DFT results

Formula	Symmetry	System	Theory	Remark	Highest zone-center phonon [cm-1]
Al5 As1 Sb4	No. 160	ε_[1-100] = +1%, uniaxial	HSE	without LO-TO splitting	362
Al1 Ti1	No. 51	-	GGA-PBEsol	without LO-TO splitting	326